Simulation summary

Q: What does PBEsol give for a neutral Ti monovacancy in ordered Zr0.8Ti0.2In (space group #123) (40-atom supercell)?
A: The electronic density of states near the Fermi level (within about 0.4 eV) is 0.681 states/eV per atom.

Task: estimate the PBEsol result for a P atom occupying a Te lattice site (site 1 of 2) in B1 Se3 Te4 Y8 (space group #166) (1 of 8 replaced).
Answer: electronic density of states near the Fermi level (within about 0.4 eV) 0.337 states/eV per atom

Q: What does HSE06 give for Ti3TaN (space group Pm-3m)?
A: The electronic density of states near the Fermi level (within about 0.4 eV) is 0.412 states/eV per atom.

Task: estimate the PBEsol+SOC result for Cr3 Pt5 (space group #65).
Answer: electronic density of states near the Fermi level (within about 0.4 eV) 1.149 states/eV per atom, max. atomic spin moment ms 2.811 Bohr magnetons and maximum absolute site-resolved orbital moment m_orb 0.122 Bohr magnetons

Q: What does SOGGA11 give for rock-salt TiC (space group Fm-3m)?
A: The electronic density of states near the Fermi level (within about 0.4 eV) is 0.153 states/eV per atom.

Task: estimate the r2SCAN result for CoPdAs6 (space group C2/m).
Answer: electronic density of states near the Fermi level (within about 0.4 eV) 0.408 states/eV per atom

Q: What does PBEsol give for Ta2Ni2GeSi (space group Pmc21)?
A: The electronic density of states near the Fermi level (within about 0.4 eV) is 0.556 states/eV per atom.

Q: What does r2SCAN give for a neutral Se vacancy (site 2 of 3) in Cu3SbSe4 (space group Pmn21) (32-atom cell)?
A: The electronic density of states near the Fermi level (within about 0.4 eV) is 0.315 states/eV per atom.

Q: What does vdW-DF2 give for the neutral H interstitial in S2 Sn1 Te2 Zr1 (space group #164) (24-atom supercell)?
A: The electronic density of states near the Fermi level (within about 0.4 eV) is 0.506 states/eV per atom.

Q: What does MS-B86bl give for a Pb atom occupying an In lattice site in In2 Mg1 Rh3 (space group #164) (1 of 12 replaced)?
A: The electronic density of states near the Fermi level (within about 0.4 eV) is 0.270 states/eV per atom.

Q: What does PBEsol give for Mn3Ga2Al (space group Cmmm)?
A: The electronic density of states near the Fermi level (within about 0.4 eV) is 0.552 states/eV per atom, the near-EF spin polarization is -35.20 % and the max. atomic spin moment ms is 2.432 Bohr magnetons.

Task: estimate the PBEsol result for Ga6NSb3As2 (space group Pm).
Answer: electronic density of states near the Fermi level (within about 0.4 eV) 0.165 states/eV per atom

Q: What does r2SCAN+SOC give for a neutral Ag-on-Au antisite (10-fold site) in Ag2 Au7 In2 (space group #12) (33-atom supercell)?
A: The electronic density of states near the Fermi level (within about 0.4 eV) is 0.301 states/eV per atom.

Task: estimate the r2SCAN result for Y3Pd2 (space group R-3).
Answer: electronic density of states near the Fermi level (within about 0.4 eV) 0.951 states/eV per atom

Q: What does LDA give for W substituting for Ti (site 3 of 3) in Ti5Pd (space group Cmmm) (10% W)?
A: The electronic density of states near the Fermi level (within about 0.4 eV) is 1.246 states/eV per atom.

Task: estimate the rVV10 result for a S atom occupying a Se lattice site (site 5 of 8) in Pt1 Se8 Sn2 Ta1 (space group #156) (1 of 32 replaced).
Answer: electronic density of states near the Fermi level (within about 0.4 eV) 0.280 states/eV per atom

Task: estimate the PBEsol result for a Sn atom occupying a Bi lattice site (8-fold site) in Bi2 O6 Ru1 (space group #12) (1 of 8 replaced).
Answer: electronic density of states near the Fermi level (within about 0.4 eV) 0.351 states/eV per atom

Task: estimate the optPBE-vdW result for Pd5Cu7 (space group C2/m).
Answer: electronic density of states near the Fermi level (within about 0.4 eV) 0.489 states/eV per atom

Task: estimate the PBEsol result for a neutral Al-on-C antisite (site 1 of 2) in Zr3W3Al2C4 (space group P-3m1) (48-atom cell).
Answer: electronic density of states near the Fermi level (within about 0.4 eV) 0.372 states/eV per atom

Task: estimate the HSE06 result for Pd3Ge4 (space group R-3m).
Answer: electronic density of states near the Fermi level (within about 0.4 eV) 0.310 states/eV per atom

Task: estimate the HSE06 result for a neutral Pd-on-Te antisite (5-fold site) in La1 Pd6 Te2 (space group #8) (36-atom supercell).
Answer: electronic density of states near the Fermi level (within about 0.4 eV) 0.396 states/eV per atom

Task: estimate the r2SCAN result for Ni substituting for Ge in A15 Mo3Ge (space group Pm-3n) (1 in 8).
Answer: electronic density of states near the Fermi level (within about 0.4 eV) 0.489 states/eV per atom

Q: What does PBEsol give for the neutral Ca self-interstitial in Al4 Ca1 Mg8 (space group #12) (26-atom supercell)?
A: The electronic density of states near the Fermi level (within about 0.4 eV) is 0.442 states/eV per atom.

Q: What does r2SCAN give for a Na atom occupying a Ca lattice site (14-fold site) in Au3 Ca2 In2 Pd1 (space group #156) (1 of 8 replaced)?
A: The electronic density of states near the Fermi level (within about 0.4 eV) is 0.416 states/eV per atom.

Task: estimate the HSE06 result for B7 Nb6 Pt1 (space group #15) (widely separated impurity pair).
Answer: electronic density of states near the Fermi level (within about 0.4 eV) 0.263 states/eV per atom

Q: What does r2SCAN+SOC give for a Hg atom occupying an Au lattice site in Au1 Ba2 Ge3 Pd4 (space group #115) (1 of 4 replaced)?
A: The electronic density of states near the Fermi level (within about 0.4 eV) is 0.496 states/eV per atom.

Task: estimate the PBEsol result for Mg1 N1 Zr3 (space group #221).
Answer: electronic density of states near the Fermi level (within about 0.4 eV) 0.546 states/eV per atom

Q: What does WC give for Al1 Mg14 Sn1 (space group #38) (remark: doubtful)?
A: The electronic density of states near the Fermi level (within about 0.4 eV) is 0.369 states/eV per atom.

Q: What does r2SCAN-L give for Ca1 Pd2 Sb1 (space group #62)?
A: The electronic density of states near the Fermi level (within about 0.4 eV) is 0.324 states/eV per atom.

Q: What does rMS-RPBEl give for Mo1 N1 Ta1 (space group #129)?
A: The electronic density of states near the Fermi level (within about 0.4 eV) is 0.268 states/eV per atom.

Task: estimate the r2SCAN result for Al substituting for Zn in Au3Ag2Zn2 (space group C2/m) (1 in 8).
Answer: electronic density of states near the Fermi level (within about 0.4 eV) 0.243 states/eV per atom

Q: What does optPBE-vdW give for Al1 N2 Zr3 (space group #194)?
A: The electronic density of states near the Fermi level (within about 0.4 eV) is 0.452 states/eV per atom.